First-principles data

Q: What does r2SCAN give for ThWB4 (Cmmm)?
A: The ε′(633 nm) is 9.0 and the imaginary part of the relative permittivity at 633 nm is 16.

Q: What does r2SCAN give for Sr3Pd2Au2Sn4 (Immm, #71)?
A: The ε′(633 nm) is -5.4 and the imaginary part of the relative permittivity at 633 nm is 8.9.

Q: What does r2SCAN give for YCu2Zn5 (Immm, #71)?
A: The ε′(633 nm) is -16 and the imaginary part of the relative permittivity at 633 nm is 12.

Q: What does r2SCAN give for Hf2TiInN (P4/mmm, #123)?
A: The ε′(633 nm) is 7.0 and the imaginary part of the relative permittivity at 633 nm is 17.

Task: estimate the r2SCAN result for Y2Rh3Al (R-3m, #166).
Answer: ε′(633 nm) 0.96 and imaginary part of the relative permittivity at 633 nm 24

Task: estimate the r2SCAN result for Sc3Rh2PdGa3 (P-62m).
Answer: ε′(633 nm) 2.5 and imaginary part of the relative permittivity at 633 nm 17

Q: What does r2SCAN give for HfNbMo4 (F-43m, #216)?
A: The ε′(633 nm) is 6.3 and the imaginary part of the relative permittivity at 633 nm is 42.

Q: What does r2SCAN give for Ca3In2Sn (Cmmm, #65)?
A: The ε′(633 nm) is -11 and the imaginary part of the relative permittivity at 633 nm is 12.

Q: What does r2SCAN give for Sr3LaMg4 (P4/mmm, #123)?
A: The ε′(633 nm) is -4.6 and the imaginary part of the relative permittivity at 633 nm is 11.

Task: estimate the r2SCAN result for MgZn2Al (Cmcm, #63).
Answer: ε′(633 nm) -17 and imaginary part of the relative permittivity at 633 nm 43

Q: What does r2SCAN give for Y3Mg3Ag2Au (P-62m, #189)?
A: The ε′(633 nm) is -9.5 and the imaginary part of the relative permittivity at 633 nm is 17.

Q: What does r2SCAN give for Pd3Pt3Ag2 (C2/m, #12)?
A: The ε′(633 nm) is -15 and the imaginary part of the relative permittivity at 633 nm is 18.

Q: What does r2SCAN give for Rh4CuGa5 (P4/mmm, #123)?
A: The ε′(633 nm) is -1.3 and the imaginary part of the relative permittivity at 633 nm is 18.

Task: estimate the r2SCAN result for Ta2Se (C2/m, #12).
Answer: ε′(633 nm) 2.4 and imaginary part of the relative permittivity at 633 nm 20

Task: estimate the r2SCAN result for Ba3Pd4In4 (Immm, #71).
Answer: ε′(633 nm) -2.8 and imaginary part of the relative permittivity at 633 nm 15

Q: What does r2SCAN give for NdMn12 (I-4m2, #119)?
A: The ε′(633 nm) is 2.5 and the imaginary part of the relative permittivity at 633 nm is 18.

Q: What does r2SCAN give for Pd4Au3 (C2/m, #12)?
A: The ε′(633 nm) is -8.7 and the imaginary part of the relative permittivity at 633 nm is 19.

Task: estimate the r2SCAN result for YCuZn (Pnma, #62).
Answer: ε′(633 nm) -10 and imaginary part of the relative permittivity at 633 nm 13

Q: What does r2SCAN give for WFe2 (P63/mmc)?
A: The ε′(633 nm) is 6.3 and the imaginary part of the relative permittivity at 633 nm is 33.

Q: What does r2SCAN give for SrZnGaGe2 (I-4m2, #119)?
A: The ε′(633 nm) is 6.6 and the imaginary part of the relative permittivity at 633 nm is 30.

Task: estimate the r2SCAN result for RhPd2Al3 (P4/mmm, #123).
Answer: ε′(633 nm) -6.5 and imaginary part of the relative permittivity at 633 nm 6.1

Q: What does r2SCAN give for PdPtGa2 (P2_1, #4)?
A: The ε′(633 nm) is 8.6 and the imaginary part of the relative permittivity at 633 nm is 22.

Q: What does r2SCAN give for BaMgIrSi (P4/nmm, #129)?
A: The ε′(633 nm) is -2.5 and the imaginary part of the relative permittivity at 633 nm is 9.0.

Q: What does r2SCAN give for NiPtGa6 (C2/m, #12)?
A: The ε′(633 nm) is -12 and the imaginary part of the relative permittivity at 633 nm is 21.

Task: estimate the r2SCAN result for Ag3Bi4S8 (C2/m, #12).
Answer: ε′(633 nm) 12 and imaginary part of the relative permittivity at 633 nm 13

Q: What does r2SCAN give for Y2Ni3GaSn4 (P-4m2, #115)?
A: The ε′(633 nm) is 0.81 and the imaginary part of the relative permittivity at 633 nm is 20.

Q: What does r2SCAN give for La6Rh2In (C2/m)?
A: The ε′(633 nm) is -4.3 and the imaginary part of the relative permittivity at 633 nm is 22.

Task: estimate the r2SCAN result for MgIn (C2/m, #12).
Answer: ε′(633 nm) -35 and imaginary part of the relative permittivity at 633 nm 25

Task: estimate the r2SCAN result for PdAuSe4 (C2/m, #12).
Answer: ε′(633 nm) -14 and imaginary part of the relative permittivity at 633 nm 20

Q: What does r2SCAN give for ScRh2Sn (I4/mmm, #139)?
A: The ε′(633 nm) is 6.8 and the imaginary part of the relative permittivity at 633 nm is 17.

Q: What does r2SCAN give for Sc4PtGaO (Cmcm)?
A: The ε′(633 nm) is 2.2 and the imaginary part of the relative permittivity at 633 nm is 18.

Task: estimate the r2SCAN result for Ni4Rh3Zn (I4/mmm, #139).
Answer: ε′(633 nm) -18 and imaginary part of the relative permittivity at 633 nm 26